Calculated properties

DFT (r2SCAN) gives Pb4SrTe5 (R-3m) (biaxial ε_∥ = -0.8%, (0001) plane) a strain perpendicular to the (0001) plane of 0.809 %.